First-principles data

Compound & Symmetry & Theory & D(E$_{F}$) [per eV per atom] \\
\hline
SrMg$_{2}$Al$_{2}$ & I4/mmm & DFT (r2SCAN) & 0.51 \\